Calculations on ScLiCs2Cl6 (Fm-3m) with r²SCAN yield a formation energy per atom of -2.38 eV/atom.
With PBEsol, we obtain for In3SbAs2 (I-4m2) a formation energy per atom of -0.14 eV/atom.
Calculations on ordered Ge0.75Sn0.25 (P-4m2) with PBEsol yield a formation energy per atom of 0.04 eV/atom.
With HSE06+D3(BJ), we obtain for Hf3TeSe (Cmcm) a formation energy per atom of -0.94 eV/atom.